Computed values

* amorphous indium-gallium oxide (2:1 In:Ga), In atom (bonded to 7 O; 2.36 Å from the defect) at interstitial H (charge -1; as a hydroxyl; nearest metals In at 2.1 Å, In at 2.4 Å, In at 2.4 Å, In at 2.7 Å and In at 2.8 Å): LAK on r²SCAN geometries (remark: such values missed their lab check, which had only other elements; a learned potential made the glass; the structure isn't a minimum in HSE06; it may ionize in a larger cell; metals trap two of the electrons, and in HSE06 such forms are almost never as stable as charge +1; the sign means little, as η is near 1) ¹¹⁵In NMR quadrupolar coupling parameter C_Q -147 MHz
* amorphous mixed oxide of indium, gallium and zinc in the atomic proportions 2:3:1, In atom (bonded to 6 O; to 5 O without the defect; 3.79 Å from the defect) at interstitial H (charge -1; as H on metal; nearest metals In at 1.7 Å, In at 3.0 Å, Ga at 3.1 Å, Ga at 3.3 Å and Ga at 3.6 Å): HSE06 on r²SCAN geometries (remark: such values missed their lab check, which had only other elements; a learned potential made the glass; usually not the lowest form at this charge) ¹¹⁵In NMR quadrupolar coupling parameter C_Q -332 MHz
* amorphous indium-zinc oxide (5:1 In:Zn), In atom (bonded to 6 O; 2.60 Å from the defect) at interstitial H (charge -1; as a hydroxyl; nearest metals In at 2.6 Å, In at 2.8 Å, In at 2.8 Å, In at 2.8 Å and In at 2.8 Å): LAK on r²SCAN geometries (remark: such values missed their lab check, which had only other elements; a learned potential made the glass; it may ionize in a larger cell; metals trap two of the electrons, and in HSE06 such forms are almost never as stable as charge +1; includes a lasting rearrangement of the glass; the sign means little, as η is near 1) ¹¹⁵In NMR quadrupolar coupling parameter C_Q 215 MHz
* amorphous In-Ga-Zn oxide (In:Ga:Zn = 3:2:1), In atom (bonded to 6 O; 3.49 Å from the defect) at an O vacancy holding one H (charge -1; as H on metal; the missing O was bonded to 2 In and 1 Ga; nearest metals In at 1.9 Å, In at 2.1 Å, Ga at 2.4 Å, Ga at 3.3 Å and Ga at 3.4 Å): r2SCAN meta-GGA (remark: such values missed their lab check, which had only other elements; a learned potential made the glass; it may ionize in a larger cell; metals trap two of the electrons, and in HSE06 such forms are almost never as stable as charge +1) ¹¹⁵In NMR quadrupolar coupling parameter C_Q -297 MHz, EFG asymmetry parameter η 0.42
* amorphous indium-gallium oxide (3:1 In:Ga), In atom (bonded to 6 O; 3.94 Å from the defect) at an O vacancy holding one H (charge +1; as H on metal; the missing O was bonded to 2 In and 2 Ga; nearest metals Ga at 1.9 Å, In at 2.3 Å, Ga at 2.4 Å, In at 2.5 Å and Ga at 3.4 Å): HSE06 on r²SCAN geometries (remark: such values missed their lab check, which had only other elements; a learned potential made the glass; the structure isn't a minimum in HSE06; includes a lasting rearrangement of the glass) ¹¹⁵In NMR quadrupolar coupling parameter C_Q -264 MHz
* amorphous In-Zn oxide (In:Zn = 2:1), In atom (bonded to 6 O; 3.32 Å from the defect) at an O vacancy holding one H (charge -1; as H on metal; the missing O was bonded to 3 In; nearest metals In at 1.7 Å, In at 1.9 Å, In at 2.2 Å, In at 3.3 Å and In at 3.7 Å): LAK on r²SCAN geometries (remark: such values missed their lab check, which had only other elements; a learned potential made the glass; it may ionize in a larger cell; metals trap two of the electrons, and in HSE06 such forms are almost never as stable as charge +1) ¹¹⁵In NMR quadrupolar coupling parameter C_Q 187 MHz